Calculated properties

formula & system & functional & remark & result \\
\hline
Si-N cleavage reaction in silicon nitride wet etching by aqueous HF$_{2}$⁻ (model cluster Si(NHSiH$_{3}$)F$_{2}$-NHSiH$_{3}$) & 3 further explicit waters, etchant at 1 mol/L, associative path & ωB97M-V/SMD//B3LYP-D4 & this method missed its lab check & Gibbs energy ΔG at 25 °C of the third intermediate (an adduct) referenced to infinitely separated reactants -34.1 kJ/mol; Gibbs free energy change from the separated reactants to the fourth intermediate (an adduct) at 25 °C -36.9 kJ/mol; relative Gibbs energy of TS4 (Si-N bond breaking, 25 °C, separated reactants set to zero) -25.5 kJ/mol; relative Gibbs energy of the post-reaction complex (25 °C, separated reactants as zero) -71.0 kJ/mol \\
perovskite CaHfO3 & stress-free, space group Pnma, pseudocubic axes a ≤ b ≤ c & PBEsol & - & unit-cell dimension a 3.969 Å; unit cell parameter b 3.978 Å; c lattice parameter 3.978 Å; volume per formula unit 62.78 Å3 \\
elementary step HCHO* + * → HCO* + H* on Mo(110) & - & r2SCAN+rVV10//rev-vdW-DF2 & the same calculation in rev-vdW-DF2 missed its lab check & activation energy (E$_{a}$) relative to the adsorbed reactant state 0.43 eV; apparent activation barrier, referenced to the gas-phase reactant -2.25 eV \\
freestanding HfO$_{2}$ membrane with (011) faces and 8 cation layers, derived from the polar oIII polymorph (Pca2_1) & polar axis c, with 1 NH3 taken up on each face per 37 Å² cell & r2SCAN+rVV10 & not checked against measurements; it may have no barrier to the lower form; only metastable & interlayer spacing between cation layers 1 and 2 (numbered from the positively polarized surface) 1.439 Å; interlayer spacing between cation layers 2 and 3 (numbered from the positively polarized surface) 1.971 Å; interlayer spacing between cation layers 3 and 4 (numbered from the positively polarized surface) 1.719 Å; interlayer spacing between cation layers 4 and 5 (numbered from the positively polarized surface) 1.868 Å; interlayer spacing between cation layers 5 and 6 (numbered from the positively polarized surface) 1.699 Å; interlayer spacing between cation layers 6 and 7 (numbered from the positively polarized surface) 1.904 Å \\
non-crystalline InGaZnO$_{4}$ & In atom (with a share of the trapped electrons; neighbours O at 2.10, 2.14 and 2.15 Å; nearest metal In at 2.87 Å; 3.4 Å from the defect) at interstitial H (charge -1; as a hydroxyl; nearest metals Ga at 2.4 Å, Ga at 2.4 Å, Zn at 2.6 Å, Zn at 3.1 Å and Zn at 3.1 Å) & r2SCAN ΔSCF & not checked against measurements; a learned potential made the glass; metals trap two of the electrons, and in HSE06 such forms are almost never as stable as charge +1; includes a lasting rearrangement of the glass; without the cell's charged background, about 0.2 eV higher per unit of positive charge & In 3d XPS binding energy shift vs. the mean over In atoms in the defect-free film -0.42 eV \\
α-Al$_{2}$O$_{3}$ & phosphorus on the aluminum site (PAl), charge -3, spin 1/2, about C1 symmetry, nucleus: O with 3 Al at 1.78 to 1.92 Å and 1 P at 1.94 Å, 1.94 Å from the atom with the most spin & r2SCAN on HSE06 geometries & this charge is never the stable one & e²qQ/h for ¹⁷O -1.51 MHz; atomic spin population (Voronoi partitioning) 0.058 electrons \\
Pt on Se's site in free-standing monolayer 2H-MoSe2 & - & dielectric-dependent range-separated hybrid r2SCAN & depends on the cell's size; a charge is only barely stable; such values missed their lab check & (0/1+) CTL above the VBM 0.09 eV; (0/1+) CTL below the CBM 2.35 eV; ε(+1/0) − E$_{vac}$ -5.90 eV \\
the reaction CCO* → CO* + C* on Ru(0001) & - & harmonic transition-state theory on RPBE//rev-vdW-DF2 & - & log10 of the forward rate coefficient in s⁻¹ at 200 °C 8.4; log10 of the forward rate coefficient in s⁻¹ at 300 °C 9.1; log10 of the forward rate coefficient in s⁻¹ at 400 °C 9.6; log10 of the reverse rate coefficient in s⁻¹ per surface site at 300 °C, for unit coverages of the reacting species 3.6 \\
a-SiO$_{2}$ (4.1 OH/nm²) & reaction O-H* + Zr(NMe2)4 → O-Zr(NMe2)3* + HNMe2 (with further changes of bonds; Zr(NMe2)4 = tetrakis(dimethylamido)zirconium), 1.45 nm² cell, gas at 10 Pa & transition-state theory on HSE06-D3(BJ)//r2SCAN+rVV10 & r2SCAN+rVV10 missed its lab check on sticking probabilities; an upper limit; no saddle was found; one patch of a glass that a learned potential made; the slab has a lower form & lg of the reactive collision probability at the surface at 250 °C 0.0 \\
the gas-phase dissociative ionization e⁻ + SbHCl2 → SbCl2 + H⁺ + 2 e⁻ & - & r2SCAN-D4//ωB97X-D3(BJ) & not checked against measurements & E$_{th}$ (thermochemical, 0 K) 16.12 eV \\
rutile-structured TiO$_{2}$ with Ti-site co-substitution of 1 Y and 1 Sb per 8-f.u. supercell & lowest arrangement found, stress-free, space group C2/m, the ideal rutile cell's axes a ≤ b & PBEsol on r2SCAN+rVV10 geometries & this method missed its lab check & clamped-ion permittivity ε$_{∞}$,a 5.93; ε$_{∞}$ along b 5.93; cc component of the high-frequency dielectric tensor ε$_{∞}$ 6.72 \\
W/1T-HfS$_{2}$ monolayer (single adatom) & - & transition-state theory on r2SCAN+rVV10 & this method missed its lab check on barriers & per-path rate constant for hopping in the lowest-barrier direction at 25 °C 3.6e-08 s⁻¹; per-path rate constant for hopping in the lowest-barrier direction at 100 °C 0.00038 s⁻¹; per-path rate constant for hopping in the lowest-barrier direction at 250 °C 15 s⁻¹; per-path rate constant for hopping in the lowest-barrier direction at 400 °C 5200 s⁻¹ \\